DFT results

orthorhombic AlGaNiRu (Pmmm)
functional: r2SCAN
average Bader charge of Ni: -0.77 e
average Bader charge of Ru: -1.64 e
average Bader charge of Ga: 0.39 e
average Bader charge of Al: 2.01 e

K2SnCl4·H2O (Pnma)
functional: r2SCAN
K-site V<sub>zz</sub>: -1.31 ×10²¹ V/m²
K-site field-gradient asymmetry parameter: 0.45
magnitude of the K quadrupole coupling constant: 1.91 MHz
position of the highest-frequency peak in the potassium NQR spectrum: 0.988 MHz
Sn-site V<sub>zz</sub>: -13.0 ×10²¹ V/m²
Sn-site field-gradient asymmetry parameter: 0.04

orthorhombic Ir<sub>2</sub>Sc<sub>5</sub>Sn<sub>4</sub> (Pbam), 193Ir Mössbauer effect
functional: r2SCAN
Ir Mössbauer isomer shift with respect to iridium metal: 0.95 mm/s

tetragonal Ga<sub>3</sub>VZr<sub>4</sub> (I4/mcm)
functional: r2SCAN
logarithmic volume derivative of the magnetic moment: 1.83
bulk modulus of elasticity: 112 GPa

triclinic MnO<sub>8</sub>W<sub>2</sub>Y (P1)
functional: r2SCAN+U
ΔH<sub>f</sub>: -2.6 eV per atom

orthorhombic Ba<sub>4</sub>Ir<sub>2</sub>O<sub>10</sub>Rh (Cmc2<sub>1</sub>)
functional: r2SCAN
shortest Ir–O distance: 1.95 Å
shortest Rh–O distance: 1.97 Å
shortest Ba–O distance: 2.54 Å

orthorhombic CoO<sub>5</sub>PdSr<sub>2</sub> (Cmc2<sub>1</sub>)
functional: r2SCAN+U shifted to the HSE06 gap
calculated absorption threshold measured from the band-gap energy: 0.26 eV
absorption threshold for vertical transitions at α = 10 μm⁻¹: 2.32 eV
direct contribution to the absorption coefficient at 589 nm: 8.0 per μm
ideal solar cell efficiency for a 0.5 μm thick absorber with direct absorption only: 25.3 %

monoclinic Au<sub>2</sub>Ca<sub>2</sub>Ga<sub>3</sub>In (Cm)
functional: r2SCAN
plasma frequency ω<sub>p</sub>: 4.54 eV
Fermi-surface rms average of v<sub>F</sub>: 7.72 ×10⁵ m/s
ρ<sub>0λ</sub> product: 19.7 ×10⁻¹⁶ Ω m²
lowest plasma frequency ω<sub>p</sub>: 3.88 eV
maximum plasma energy ħω_p: 5.22 eV
electrical resistivity times electron mean free path (ρ·λ) for transport along the best axis: 14.8 ×10⁻¹⁶ Ω m²

orthorhombic B<sub>7</sub>FeNb<sub>3</sub> (Cmcm)
functional: r2SCAN
optical dielectric constant (real part, 633 nm): -7.5
optical dielectric constant (imaginary part, 633 nm): 25

monoclinic C<sub>4</sub>H<sub>6</sub>O<sub>3</sub> (P2<sub>1</sub>/c)
functional: r2SCAN
electronic band gap at the r2SCAN level without SOC: 5.08 eV

orthorhombic CoMoNb (Fddd)
functional: r2SCAN
PDOS(E<sub>F</sub>) of niobium 4d orbitals per eV per atom of Nb: 1.11
PDOS(E<sub>F</sub>) of molybdenum 4d orbitals per eV per atom of Mo: 0.93
PDOS(E<sub>F</sub>) of cobalt 3d orbitals per eV per atom of Co: 0.85

orthorhombic Ca<sub>2</sub>GaPd<sub>2</sub>Zn (Ibam)
functional: r2SCAN
interband part of Im ε(ω) at a photon energy of 3 eV: 5.8
interband part of Im ε(ω) at a photon energy of 5 eV: 4.2

monoclinic Au<sub>2</sub>Ba<sub>2</sub>Zn<sub>3</sub> (C2/m)
functional: r2SCAN
reflectivity for light of wavelength 450 nm: 57 %
reflectivity for light of wavelength 550 nm: 57 %
reflectivity for light of wavelength 633 nm: 60 %
reflectivity for light of wavelength 650 nm: 60 %

orthorhombic MnS<sub>4</sub>Sn<sub>2</sub> (Cmmm)
functional: r2SCAN
magnitude of the Mn spin magnetic moment with spin-orbit coupling: 4.18 Bohr magnetons

trigonal CsK<sub>2</sub>Rb<sub>3</sub>Sb<sub>2</sub> (P3m1)
functional: r2SCAN+rVV10
calculated smallest valence-to-conduction band separation at the same k-point: 0.66 eV
calculated band gap with SOC: 0.50 eV

tetragonal Au<sub>9</sub>Pd<sub>2</sub>Pt (P4/mmm)
functional: r2SCAN
volume per atom: 17 Å³/atom

tetragonal LaPd<sub>2</sub>Zn<sub>4</sub> (P4<sub>2</sub>/mnm)
functional: r2SCAN
electron occupation of the 3d subshell per zinc atom: 10
band center ε_3d − E<sub>F</sub> of occupied Zn states: -7.49 eV

tetragonal Cu<sub>4</sub>MgZn<sub>2</sub> (I4/mmm)
functional: r2SCAN
avg. Bader vol. (Mg): 6.1 Å³
avg. Bader vol. (Cu): 15.6 Å³
avg. Bader vol. (Zn): 13.0 Å³

triclinic C<sub>4</sub>H<sub>14</sub>N<sub>2</sub>O<sub>7</sub>S<sub>2</sub>Zn (P-1)
functional: r2SCAN+rVV10
elastic tensor component C<sub>11</sub>: 33.9 GPa
elastic tensor component C<sub>12</sub>: 17.8 GPa
elastic tensor component C<sub>13</sub>: 16.1 GPa
elastic tensor component C<sub>22</sub>: 43.0 GPa
elastic tensor component C<sub>23</sub>: 15.5 GPa
elastic tensor component C<sub>33</sub>: 43.3 GPa

tetragonal Co<sub>2</sub>Pt<sub>3</sub> (I4/mmm)
functional: r2SCAN
logarithmic volume derivative of the magnetic moment: 0.27
bulk modulus of elasticity: 234 GPa

Sc3PuS6 (P21/m)
functional: HSE06
calculated electronic band gap: 1.5 eV

orthorhombic RbSb (P2<sub>1</sub>2<sub>1</sub>2<sub>1</sub>)
functional: HSE06
calculated electronic band gap: 1.1 eV
measured: band gap = 0.88 eV

tetragonal B<sub>2</sub>Co<sub>2</sub>Sr (I4/mmm)
functional: r2SCAN
Sr-site V<sub>zz</sub>: -11.1 ×10²¹ V/m²
Sr-site field-gradient asymmetry parameter: 0.00
magnitude of the Sr quadrupole coupling constant: 81.5 MHz
position of the highest-frequency peak in the strontium NQR spectrum: 13.6 MHz
Co-site V<sub>zz</sub>: 2.10 ×10²¹ V/m²
Co-site field-gradient asymmetry parameter: 0.00

tetragonal Al<sub>2</sub>CuMn (P4/mmm)
functional: r2SCAN
ρλ along the worst axis: 12.4 ×10⁻¹⁶ Ω m²
spin polarization P of the electric current: 45 %

monoclinic CaO<sub>6</sub>Sr<sub>5</sub> (C2/m)
functional: r2SCAN
splitting of the top two valence bands: 0.00 eV

tetragonal As<sub>4</sub>Ba<sub>2</sub>Pd<sub>3</sub>Pt (P-4m2)
functional: r2SCAN
average Bader charge of Ba: 1.30 e
average Bader charge of Pd: -0.32 e
average Bader charge of Pt: -0.59 e
average Bader charge of As: -0.27 e

AgAuZnAl (F-43m)
functional: r2SCAN
electron occupation of the 4d subshell per silver atom: 9.8
band center ε_4d − E<sub>F</sub> of occupied Ag states: -6.04 eV
electron occupation of the 5d subshell per gold atom: 9.7
band center ε_5d − E<sub>F</sub> of occupied Au states: -5.83 eV
electron occupation of the 3d subshell per zinc atom: 10
band center ε_3d − E<sub>F</sub> of occupied Zn states: -8.26 eV

tetragonal Li2CeUF8 (I-4)
functional: HSE06
max abs(m) in U atomic spheres: 2.52 Bohr magnetons
max abs(m) in Ce atomic spheres: 0.95 Bohr magnetons

tetragonal As<sub>2</sub>InPd<sub>7</sub>Te<sub>2</sub> (I4/mmm)
functional: r2SCAN
avg. Bader vol. (Pd): 17.7 Å³
avg. Bader vol. (In): 14.8 Å³
avg. Bader vol. (As): 19.5 Å³
avg. Bader vol. (Te): 26.9 Å³

tetragonal Al<sub>2</sub>Ga<sub>2</sub>Sr (I4/mmm)
functional: r2SCAN
ΔH<sub>f</sub>: -0.4 eV per atom

monoclinic Al<sub>4</sub>Ru (Cm)
functional: r2SCAN
bulk elastic modulus: 135 GPa

Sc2VCo3 (P63/mmc)
functional: r2SCAN
CIE L*: 80
CIE 1976 a* coordinate: 3
CIELAB yellow-blue coordinate b*: -2
colour coordinate C* (CIELAB): 3